When RhPt3 [Pmmm] is calculated with HSEsol, the density of states within about 0.2 eV of the Fermi level is 1.310 states/eV per atom and the mean Fermi velocity is 3.852 10⁵ m/s.
We ran PBEsol on CsZnTlF₄ [I4mm] (uniaxial [001] strain of +3%) and found that its volume is 18 Å³ per atom.
When cuprous iodide [C2/m] is calculated with PBEsol+D3(BJ)-ATM, the lowest optical phonon at the zone centre (negative if imaginary) is -73.24 cm⁻¹.
When ordered Rb₀.₅K₀.₅AuSe₀.₅S₀.₅ [Amm2] is calculated with PBEsol (remark: without LO-TO splitting), the highest zone-center phonon frequency is 328 cm⁻¹.
We ran mBEEF on SrBi₂SnO₆ [R3] (P = 4 GPa) and found that its computed smallest direct gap is 3.390 eV.
When Ta₅Pt [Cmmm] is calculated with EAM (force field), the lowest optical phonon at the zone centre (negative if imaginary) is 56.70 cm⁻¹.
When CaZrP₂O₈ [P3̄m1] is calculated with SCAN, the computed smallest direct gap is 4.145 eV.
We ran GW (G0W0@r2SCAN) on SrLiAs [P-6m2] and found that its computed smallest direct gap is 1.744 eV.
When HfTi₂Ga₃ [P3̄m1] is calculated with PBEsol, the formation energy is -0.3 eV per atom.
We ran r2SCAN on β-germanium(IV) nitride (P = 5 GPa) and found that its volume is 12 Å³ per atom.
We ran optB88-vdW on Cu₂ThBr₆ [P3̄1m] (remark: doubtful) and found that its hole mass (harmonic mean over directions) is 1.815 m_e.
When SrMnRuP₂ [I4̄m2] is calculated with r2SCAN (remark: not the ground state; doubtful: it relaxed to a cell whose proportions differ from the given one's by over 8%), the volume is 18 Å³ per atom.